{"compound": "Sn2SiGeO8", "space_group": "Immm, orthorhombic", "method": "DFT (LDA)", "remark": "doubtful: it includes the strain energy of another functional's geometry", "mixing enthalpy with respect to Immm SnGeO4 and Immm SnSiO4 [meV atom⁻¹]": -9.759}